Calculated properties

MACE-MPA-0+D3(BJ) (machine-learned potential) gives As2In5O2PS (Pmm2, #25) (remark: doubtful: the cell and its end members may not have kept one structure) an enthalpy of mixing ΔH_mix from the Pmm2 end members In5As3SO2 and In5P3SO2 of -5.341 meV/atom.